Simulation summary

formula & space group & case & method & remark & result & experiment \\
\hline
orthorhombic TiMnO$_4$ & Cccm, No. 66 & neutral titanium on the manganese site (TiMn), vs. pure elements, 36 atoms/cell & r2SCAN+rVV10 & doubtful: it includes the strain energy of another functional's geometry & formation enthalpy -3.72 eV & - \\
trigonal ScInAl$_2$N$_4$ & P3m1, No. 156 & neutral indium on the scandium site (InSc) (site 2 of 2), vs. pure elements, 48 atoms/cell & HSE06 & doubtful: it includes the strain energy of another functional's geometry & formation enthalpy 3.76 eV & - \\
tetragonal BeSe & P4/nmm, No. 129 & - & HSE06+D3(BJ) & - & calculated widest gap in the density of states around E$_F$ 3.470 eV; calculated gap between the highest occupied and lowest unoccupied levels 3.470 eV & BeSe (F-43m): band gap = 4.2 eV \\
cubic Mn$_6$FeGaN$_2$ & Fm$\bar{3}$m, No. 225 & neutral gallium on the iron site (GaFe), vs. pure elements, 40 atoms/cell & PET-OMat-S (machine-learned potential) & - & formation enthalpy -0.95 eV & - \\
MgP4 & P-1 & Pb substituting for P (4-fold site), 1 in 24 & LDA & doubtful: it includes the strain energy of another functional's geometry & substitution energy 1.97 eV & - \\
rhombohedral NaZr$_2$AsTe$_2$ & R$\bar{3}$m, No. 166 & - & HSE06 & - & calculated band-gap energy 0.00 eV & - \\
triclinic Ag$_2$PdSnF$_8$ & P$\bar{1}$, No. 2 & (110) slab, thickness t = 7.5 Å & r2SCAN & - & average nearest-neighbor distance 2.040 Å; z$_{max}$ − z$_{min}$ of the slab's atomic positions 6.782 Å; minimum atomic pair distance r$_{min}$ 1.938 Å & - \\
tetragonal Cd$_2$GeSe$_4$ & I$\bar{4}$, No. 82 & neutral interstitial oxygen ($\mathrm{O_{i}}$), vs. pure elements, 35 atoms/cell & SevenNet-0 (machine-learned potential) & - & formation enthalpy -0.58 eV & - \\
cubic AgTeF$_6$ & Fm$\bar{3}$m, No. 225 & neutral fluorine vacancy defect (VF), periodic cell with 32 atoms & HISS & - & density of states within about 0.4 eV of the Fermi energy 0.134 states/eV per atom & - \\
HfTiTa2Cr2 & C2/m & - & r2SCAN+rVV10 & - & calculated band-gap energy 0.00 eV & - \\
cubic Pd$_3$In & Pm$\bar{3}$m, No. 221 & antimony incorporated on the indium sublattice (SbIn), 1 in every 8 substituted & LDA & doubtful: it includes the strain energy of another functional's geometry & substitution energy -0.05 eV & - \\
DyRuAsO & P4/nmm & (100) surface, 4.0 Å film & r2SCAN & doubtful: so small a gap may close between the k-points & calculated band-gap energy 0.09 eV & - \\
L12 PdCu$_3$ & - & silver incorporated on the palladium sublattice (AgPd), 1 in every 8 substituted & PBEsol & - & substitution energy 0.55 eV & - \\
Ag2CuAsS4 & I-4 & Ca substituting for Ag (site 1 of 2), 1 in 10 & HSE06 & - & calculated widest gap in the density of states around E$_F$ 1.127 eV; calculated gap between the highest occupied and lowest unoccupied levels 0.000 eV & - \\
monoclinic Ba$_2$InGaBi$_2$ & Pm, No. 6 & - & MN15 & - & calculated band-gap energy 1.53 eV & - \\
monoclinic In$_3$GaTeSe$_3$ & Cm, No. 8 & - & r2SCAN+D3(BJ) & - & calculated band-gap energy 0.32 eV & - \\
monoclinic Pb$_{12}$S$_{10}$TeSe & C2/m, No. 12 & - & PET-OMAD-S (machine-learned potential) & - & isotropic shear modulus μ (Hill approximation) 23.75 GPa; isotropic Young's modulus in the Voigt–Reuss–Hill (VRH) scheme 61.76 GPa; highest Γ-point phonon frequency of the simulation cell 207.6 cm^-1; energy of mixing ΔE$_{mix}$ (reference states: Pb$_6$S$_5$Te and Pb$_6$S$_5$Se, both in space group C2/m) 0.328 meV atom⁻¹; ν (Hill average) 0.300; longitudinal wave speed c$_L$ in a polycrystal 3.255 km s⁻¹ & - \\
elpasolite K$_2$NaCuF$_6$ & - & gold incorporated on the copper sublattice (AuCu), 1 in every 4 substituted & PBEsol & - & total spin magnetic moment of the cell 4 Bohr magnetons; highest spin magnetic moment among all atomic sites 1.088 Bohr magnetons & - \\
trigonal WCuAl & P3$_1$12, No. 151 & - & PET-MAD-S 1.6 (machine-learned potential) & - & lowest optical-branch frequency at the BZ center (negative for an imaginary mode) 91.34 cm^-1 & - \\
monoclinic KCr$_5$S$_8$ & C2/m, No. 12 & neutral sulfur vacancy defect (VS) (site 2 of 4), periodic cell with 28 atoms & HSE06 & not the ground state & calculated gap between the highest occupied and lowest unoccupied levels 0.312 eV; total spin magnetic moment of the cell 30 Bohr magnetons; highest spin magnetic moment among all atomic sites 3.135 Bohr magnetons & - \\
trigonal Sr$_3$Pt & P312, No. 149 & yttrium incorporated on the strontium sublattice (YSr), 1 in every 18 substituted & r2SCAN & - & density of states within about 0.4 eV of the Fermi energy 0.654 states/eV per atom & - \\
hexagonal WSi$_2$ & P6$_2$22, No. 180 & bromine incorporated on the silicon sublattice (BrSi), 1 in every 18 substituted & WC & doubtful: it includes the strain energy of another functional's geometry & substitution energy 4.75 eV & - \\
tetragonal MgSc$_3$Ru$_2$ & P4/mmm, No. 123 & - & r2SCAN+D3(BJ)-ATM & - & ΔH$_f$ -0.51 eV atom⁻¹ & - \\
monoclinic Mn$_4$CuO$_8$ & C2/m, No. 12 & (100) slab, thickness t = 11.3 Å & r2SCAN & - & net magnetic moment μ 1.00 μB per atom & - \\